DFT results

formula, symmetry, case, method, energy measured from that of the R3m ordering with an unlike-pair fraction of 29% [meV atom⁻¹]
Ga3Al4As7, R3m, R3m order with 14% unlike pairs, GFN1-xTB (tight binding), 7.282
Mg3Zn4O7, R3m, R3m order with 14% unlike pairs, PBE+D3, 2.424